DFT results

At the r²SCAN+rVV10 level, H2O adsorbed on a full inhibitor layer of methanethiol (bound by MeSH → CH3S* + ½ H2; 8.1 per nm²) on bare tungsten(110) (A = 1.48 nm² per cell) shows a shortest distance from the molecule's H to the surface's S of 2.39 Å and a Bader net charge of the adsorbate of -0.03 e. At the r²SCAN+rVV10 level, H2O adsorbed on a full inhibitor layer of 1-octanethiol (bound by OctSH → C8H17S* + ½ H2; 5.7 per nm²) on bare ruthenium(0001) (A = 1.57 nm² per cell) shows a shortest distance from the molecule's H to the surface's S of 2.47 Å and a Bader net charge of the adsorbate of -0.06 e.